Crystal & System & Functional & Remark & Result \\
\hline
adsorbate-free Si(100) with buckled Si-Si dimers in a p(2×2) arrangement & surface Si atom (bonded to 3 Si, and to Zn of the adsorbate; 0.2 Å below the adsorbate-free surface's top heavy atom) beside reacted ZnMe2 (split into CH3Zn (on Si) and CH3 (on Si)), adsorption density 0.85 nm⁻² & HSE06 ΔSCF on r²SCAN+rVV10 geometries & its lab check passed, but had no case like this; other products may be lower & Si 2p3/2 binding energy (referenced to the vacuum level of the adsorbate-free surface, calibrated to one measured line) 103.94 eV; Si 2p3/2 core-level shift with respect to the substrate line -0.35 eV \\
SiO2 (amorphous, dried, strained and exposed Si, free OH: 1.4/nm²) & surface Si atom (bonded to 3 O, and to O of the adsorbate; 1.0 Å below the adsorbate-free surface's top heavy atom) beside reacted acetic acid (split into C2H3O2 (on Si) and H (on O)), adsorption density 0.69 nm⁻² & r²SCAN ΔSCF on r²SCAN+rVV10 geometries & its lab check passed, but had no case like this; one small patch, and a learned potential made the glass; the surface is metastable, as it has a lower form; other products may be lower & Si 2p3/2 binding energy (referenced to the vacuum level of the adsorbate-free surface, calibrated to one measured line) 109.58 eV; Si 2p3/2 core-level shift with respect to the substrate line 0.77 eV; initial-state component of the Si 2p3/2 binding energy shift with respect to the substrate line 0.72 eV; Si 2p3/2 final-state shift vs. the substrate line 0.05 eV \\